Calculated properties

Calculations on CdHCl3 in P21 with r2SCAN+rVV10 yield a volume of 23 A^3/atom.
With r2SCAN, we obtain for BaNb8O14 in Pbam a shear modulus G of 113 GPa and a modulus of elasticity in tension of 283 GPa.
Calculations on Zr5Sn3O in P63/mcm with r2SCAN yield a surface energy for the energetically favored orientation and termination of 0.96 J/m² and a WF of the most easily formed facet in its most stable termination of 4.02 eV.
With RPBE, we obtain for the (10-12) HfTi2N3 surface in P-3m1 (slab: large) a DFT (RPBE) adsorption energy for O* of -1.133 eV.
With r2SCAN, we obtain for the (112) surface of Pa3Pd7P4 in C2/m a surface energy per unit area of 1.2 J/m².
With HSE06, we obtain for In2Si2O7 in C2/m a calculated smallest valence-to-conduction band separation at the same k-point of 4.84 eV and a calculated SOC-corrected band gap of 4.76 eV.
With PBEsol, we obtain for ordered Hf0.5Ti0.5N in R-3m a calculated E_gap of 0.0 eV.
Calculations on Y4BCl5 in C2/m with r2SCAN+rVV10 yield a density ρ of 3.75 g/cm³, an E_hull (compound itself excluded from the hull) of 10 meV per atom, an E_coh of 5.03 eV/atom and a total DOS at the Fermi energy of 0.35 per eV per atom.
Calculations on ZnAl2GeN4 in I-42m with r2SCAN yield a clamped-ion permittivity ε∞ computed with the r2SCAN functional of 4.84.
Calculations on Li2ZnSnO4 in P2/m with HSE06 yield an E_f of -1.8 eV/atom.
With RPA on RPBE's orbitals, for r2SCAN+rVV10's lowest face, we obtain for antiperovskite Sc3InC a surface formation energy calculated within the random-phase approximation (RPA) of 1.72 J/m².
Calculations on Sr3LaCo2O8 in Amm2 with two-component LDA yield a lifetime of delocalized positrons in the perfect lattice of 146 ps.